According to HSE06, ordered GaSb₀.₇₅As₀.₂₅ (No. 215) has a computed least direct gap of 0.71 eV and a computed band gap with spin-orbit coupling of 0.25 eV. Experiment gives GaSb0.75As0.25 (alloy, F-43m) a band gap of 0.68 eV (polycrystal, 300 K, optical).
According to PBEsol, Ni2 Sb1 Te1 (No. 187) has a bulk modulus of 123 GPa.
At the HSEsol level, CaHf2GeO7 (Cmcm) shows a net moment of 0.00 μB per atom.
According to r2SCAN, PdAu₇ intermetallic (No. 139) has a volume of 17.2 Å³ per atom.
According to r²SCAN+rVV10, against HSE06's band edges, a germanium-on-arsenic substitution in As1 S3 Sb1 (No. 62) has a defect's deepest level, from the nearer band edge of 0.89 eV, a defect's donor level, below the conduction-band bottom of 1.02 eV, a defect's acceptor level, above the valence-band top of 0.89 eV, a defect's classical barrier to capture of 0.27 eV and a peak energy of the acceptor's emission of 0.73 eV.
According to the study of a defect (r²SCAN+rVV10, against HSE06's band edges), a zinc-on-aluminum substitution in Al2 Se1 Te2 (No. 36) has a defect's formation energy in mid-gap, under the growth that favours it of -0.03 eV.
According to r2SCAN, the scandium magnesium germanide ScMg₁₇Ge₉ (No. 119) has an energy of formation of -0.36 eV per atom.
At the RPBE level, the (010) surface of La7In3O2 (Cmmm) shows an adsorption energy of whole N2 in RPBE of -0.52 eV.
At the a learned potential, on slabs that it relaxed and DFT didn't level, orthorhombic gadolinium scandium oxide shows a mean surface energy of the equilibrium shape, from slabs that a learned potential relaxed and DFT didn't of 1.57 J/m², a share of the equilibrium shape on its main form of face, from slabs that a learned potential relaxed and DFT didn't of 61 %, a flatness of the equilibrium shape, from slabs that a learned potential relaxed and DFT didn't of 1.02, an elongation of the equilibrium shape, from slabs that a learned potential relaxed and DFT didn't of 1.05 and a sphericity of the equilibrium shape, from slabs that a learned potential relaxed and DFT didn't of 0.93.
At the r²SCAN+rVV10 level, rock-salt PbTe (Fm-3m) shows a computed least direct gap of 1.02 eV. In experiments on it, the smallest direct gap is 0.32 eV (rocksalt, 300 K).
At the r2SCAN level, the barium niobium oxide Ba₃Nb₄O₁₂ (No. 229) shows a volume of 14.0 Å³ per atom.
At the r2SCAN level, a (101̄4) slab of Co1 Cu1 Hf3 In1 Ir1 Sb2 (No. 156) (no spin) (remark: may be polar) shows a surface energy of 1.85 J/m².
According to r²SCAN+rVV10, the (010) surface of RuOsTe4 (P21/c) has a surface energy of 1.23 J/m².
According to r2SCAN, the lanthanum yttrium hafnium nitride La₃Y₂Hf₅N₁₀ (No. 166) has a shear modulus of 139 GPa and a Young's modulus of 339 GPa.
At the r2SCAN level, NdPt₄In intermetallic (No. 20) (no spin) (remark: 4f levels left out) shows a computed band gap of 0.00 eV.
At the r2SCAN level, a (101̄0) slab of nickel indium germanide Ni₂In₂Ge (No. 164) (no spin) shows a surface energy of 0.84 J/m².
According to r2SCAN, the yttrium hafnium beryllium silicide YHfBe₂Si₂ (No. 164) has a mean energy of a set of vacancies of 2.63 eV.
At the r2SCAN level, PbSn(BO3)2 (R-3) shows a volume of 12.1 Å³ per atom.
According to r2SCAN, As6 Cd1 Hf1 O24 Sc4 (No. 8) has a shear modulus of 71 GPa and a Young's modulus of 186 GPa.
At the r2SCAN level, F1 Pb26 Rb1 Se26 (No. 225) shows a net moment of 0.00 μB per atom.
According to r2SCAN, the hafnium iron silicide Hf₃FeSi₃ (No. 63) has a mean energy of a set of vacancies of 2.61 eV.
According to r2SCAN, the scandium zirconium nitride Sc₂Zr₃N₅ (No. 139) has a shear modulus of 173 GPa and a Young's modulus of 420 GPa.
At the r2SCAN level, C1 O1 Sc2 (No. 141) shows an energy of formation of -2.15 eV per atom.
According to r²SCAN+rVV10, Bi1 F1 O2 Zn1 (No. 99) has a density of 7.64 g/cm³, an energy above competing phases of 36 meV/atom and a cohesive energy of 4.00 eV/atom.